Simulation summary

optPBE-vdW predicts that hexagonal FeIrGa in P-62m, #189 has a density of states within about 0.2 eV of the Fermi energy of 0.615 states/eV per atom, a spin polarization P close to the Fermi level of -23.79 % and a largest atomic spin magnetic moment of 2.669 μB.
DFT (r2SCAN) gives the tetragonal Rh2Pt (001) surface in I4/mmm, #139 (d_slab = 11.5 Å) a work function Φ of 5.20 eV.